Computed values

| Crystal | Symmetry | Case | Functional | Result |
|---|---|---|---|---|
| TiSeS | P-3m1, no. 164 | +1.6% uniaxial strain parallel to [11-20] | DFT (r2SCAN) | average DOS within approximately ±0.2 eV of the Fermi level 0.206 states/eV per atom |
| intermetallic Fe7Pt | Cmmm, no. 65 | - | SCAN | average DOS within approximately ±0.2 eV of the Fermi level 0.727 states/eV per atom; spin polarization ratio near the Fermi energy -59.65 %; maximum local spin moment 2.917 Bohr magnetons |